Computed values

The (11-20) surface plane of Nb4InC2Se [No. 187] (4.8 Å thick film) was studied in HSE06, where its density of states within about 0.2 eV of the Fermi level equals 0.320 states/eV per atom.

The (001) surface plane of NbMo2 [No. 139] (9.5 Å thick film) was studied in r2SCAN, where its density of states within about 0.2 eV of the Fermi level equals 1.575 states/eV per atom.

Within HSE12s, TaRhNiCu [No. 119] is found to have a density of states within about 0.2 eV of the Fermi level of 0.391 states/eV per atom and a mean Fermi velocity of 5.850 10⁵ m/s.

Within HSE12s, Ru2RhAl3 [No. 164] is found to have a density of states within about 0.2 eV of the Fermi level of 0.270 states/eV per atom.